According to optB88-vdW//rev-vdW-DF2, the dissociation of adsorbed RuCl2(CO)3 into adsorbed RuCl(CO)3 and Cl on the H-covered, Al-terminated RuAl(100) surface (13.0 H nm⁻²) (simulation cell of 1.07 nm² in the surface plane) (remark: the same calculation in rev-vdW-DF2 missed its lab check on clean surfaces' barriers; the layer rearranges into a higher form than its reference, and a lower one may exist; it may split as it lands) has an E_TS − E_IS, with the adsorbed reactant as initial state of 0.21 eV.

According to optB88-vdW//rev-vdW-DF2, the reaction Ir(cod)(Cp)* → Ir(Cp)* + cod* on Ir(211) precovered with 7.7 NH per nm² (1.82 nm² cell, cod: 1,5-cyclooctadiene) (remark: the same calculation in rev-vdW-DF2 missed its lab check on clean surfaces' barriers; an adsorbate's ring lies on the surface, and has nearly left its metal; DFT didn't follow the whole path) has an E_TS − E_IS, with the adsorbed reactant as initial state of 2.05 eV.

According to optB88-vdW//rev-vdW-DF2, the reaction (CH3)2NNH2* → N(CH3)2* + NH2* on Rh(111) precovered with 2.5 Me-amd per nm² (1.57 nm² cell, Me-amd: N,N'-dimethylacetamidinate) (remark: the same calculation in rev-vdW-DF2 missed its lab check on clean surfaces' barriers) has an E_TS − E_IS, with the adsorbed reactant as initial state of 0.33 eV.

According to RPBE//rev-vdW-DF2, the elementary step CH3CH2OH* → CH3CH2O* + H* on N(CH3)2-covered Mo(110) with 4.5 preadsorbed N(CH3)2 per nm² (simulation cell of 1.12 nm² in the surface plane) (remark: the layer rearranges into a higher form than its reference, and a lower one may exist; the reactant is unbound in this method, so this means little) has an E_TS − E_IS, with the adsorbed reactant as initial state of 0.65 eV.

According to RPBE//rev-vdW-DF2, Al(N(CH3)2)3* → Al(N(CH3)2)2* + N(CH3)2* on Al/Ni-terminated NiAl(110) with 8.5 CO nm⁻² preadsorbed (simulation cell of 1.64 nm² in the surface plane) (remark: the surface itself rearranges; the reactant is unbound in this method, so this means little) has an E_TS − E_IS, with the adsorbed reactant as initial state of 2.28 eV.

According to rev-vdW-DF2, the dissociation of adsorbed SiHI2 into adsorbed SiI2 and H on the N-covered, Si-terminated Mo3Si(110) surface (14.8 N nm⁻²) (simulation cell of 1.35 nm² in the surface plane) (remark: this method missed its lab check on clean surfaces' barriers; the surface itself rearranges; the layer rearranges into a lower form than its reference; the layer has a lower arrangement that the search missed; counts from the reactant's rearranged layer; the top may be too high, as its layer is in a higher form than the reactant's; may include a further rebuilding of the surface) has an E_TS − E_IS, with the adsorbed reactant as initial state of 0.53 eV.

According to r²SCAN+rVV10//rev-vdW-DF2, iodine loss from adsorbed SiIOH (SiIOH* → SiOH* + I*) on the Mo/Si-terminated (110) slab of tetragonal MoSi2 (remark: the same calculation in rev-vdW-DF2 missed its lab check; the saddle has no imaginary mode on a rigid slab; the top lies below the separated reactants or products) has an E_TS − E_IS, with the adsorbed reactant as initial state of -0.01 eV.

According to optB88-vdW//rev-vdW-DF2, splitting of chemisorbed SiHI2 into adsorbed SiHI and an iodine adatom on Si-terminated Mo5Si3(110) (remark: the same calculation in rev-vdW-DF2 missed its lab check) has an E_TS − E_IS, with the adsorbed reactant as initial state of 0.47 eV.

According to rev-vdW-DF2, the surface reaction Al(CH3)2Cl2* → Al(CH3)Cl2* + CH3* on η2 CuAl(001) (Al/Cu termination, b < c < a setting) (remark: this method missed its lab check) has an E_TS − E_IS, with the adsorbed reactant as initial state of 0.39 eV.

At the rev-vdW-DF2 level, the reaction Ru(dmbd)(CO)3* → Ru(dmbd)(CO)2* + CO* on Ru(0001) precovered with 10.1 H per nm² (1.59 nm² cell, dmbd: 2,3-dimethylbutadiene) (remark: this method missed its lab check on clean surfaces' barriers; a ligand is bound by another atom than usual; the search may have missed a lower arrangement of the layer) shows an E_TS − E_IS, with the adsorbed reactant as initial state of 0.16 eV.

At the optB88-vdW//rev-vdW-DF2 level, SiI2* → SiI* + I* on Co/Si-terminated CoSi2(110) (remark: the same calculation in rev-vdW-DF2 missed its lab check; an adsorbate has partly split) shows an E_TS − E_IS, with the adsorbed reactant as initial state of 0.24 eV.

According to r²SCAN+rVV10//rev-vdW-DF2, the reaction SiH3CH3* → CH3* + SiH3* on Co/Si-terminated CoSi(100) precovered with 3.2 Me-amd per nm² (1.56 nm² cell, Me-amd: N,N'-dimethylacetamidinate) (remark: the same calculation in rev-vdW-DF2 missed its lab check on clean surfaces' barriers; it may split as it lands; the layer has a lower arrangement that the search missed; the slab's lower magnetic state isn't used) has an E_TS − E_IS, with the adsorbed reactant as initial state of 1.39 eV.

According to RPBE//rev-vdW-DF2, SiH3CH3* → SiH2CH3* + H* on Si-terminated C54-TiSi2(111) with preadsorbed CH3 at 10.3 nm⁻² (simulation cell of 1.36 nm² in the surface plane) (remark: the surface itself rearranges; the layer rearranges into a lower form than its reference; the layer has a lower arrangement that the search missed; the barrier may be too high, as the path starts above the reactants' lowest state; counts from the reactant's rearranged layer; may include a further rebuilding of the surface; the reactant is unbound in this method, so this means little) has an E_TS − E_IS, with the adsorbed reactant as initial state of 3.24 eV.

According to rev-vdW-DF2, the surface step SiH3SiH2(ads) → SiH3(ads) + SiH2(ads) on RuSi(110) (CsCl type, Ru/Si termination) with 8.2 preadsorbed Si per nm² (simulation cell of 0.97 nm² in the surface plane) (remark: this method missed its lab check on clean surfaces' barriers; the surface itself rearranges; an adsorbed state may be short-lived) has an E_TS − E_IS, with the adsorbed reactant as initial state of 0.14 eV.

At the RPBE//rev-vdW-DF2 level, the reaction SiFI3* → SiI3* + F* on Si-terminated ZrSi2(021) (axes c < a < b) (remark: the path may rise further; only an estimate, as no saddle converged; further bonds break past the saddle; the reactant is unbound in this method, so this means little) shows an E_TS − E_IS, with the adsorbed reactant as initial state of 0.06 eV.

At the RPBE//rev-vdW-DF2 level, the CHOH* → HCO* + H* step on a θ-CuAl2(101) slab with mixed Al/Cu termination shows an E_TS − E_IS, with the adsorbed reactant as initial state of 0.81 eV.